When intermetallic Ca2Pd4In3 (space group Cmce, No. 64) is calculated with phonons alone in r2SCAN, at 300 K, the r2SCAN electron mean free path at 300 K is 8.1 nm. When the intermetallic LiHg3(0001) surface (space group P6_3/mmc, No. 194) is calculated with r2SCAN meta-GGA, the work function is 3.88 eV. When the lanthanum telluride La5Te7 (space group C2/m, No. 12) is calculated with r2SCAN+rVV10, the B0 is 48 GPa. When intermetallic V3Mn4Al (space group Im-3m, No. 229) is calculated with r2SCAN+rVV10, the B0 is 106 GPa. When AuAsO4 (space group C2/c, No. 15) is calculated with r2SCAN meta-GGA, the lattice thermal conductivity along the most conductive direction at 300 K (BTE, r2SCAN) is 12.06 W/(m·K). We ran r2SCAN meta-GGA on the indium aluminum oxide InAlO3 (space group P6_3/mmc, No. 194) and found that its r2SCAN electronic dielectric constant is 3.63. When Zr4SnSi3 (space group P21/m) is calculated with r2SCAN meta-GGA, the shear modulus G is 78 GPa and the E-modulus is 197 GPa. We ran TASK on Al5Sb3Te3 (space group Pmm2, No. 25) and found that its calculated band-gap energy is 1.97 eV. We ran r2SCAN meta-GGA on the intermetallic OsAl(310) surface (space group Pm-3m, No. 221) and found that its work function is 4.37 eV. We ran r2SCAN meta-GGA on the AgCuCdSiTe4(103) surface (space group I-4, No. 82) and found that its γ_surf is 0.34 J m⁻². We ran r2SCAN meta-GGA on intermetallic Mg3Ag3Ga8 (space group Pm-3m, No. 221) and found that its formation energy per atom is 0.09 eV per atom. We ran r2SCAN+rVV10 on Cu3TaSe4 (space group I-42m) and found that its formation energy per atom is -0.41 eV per atom.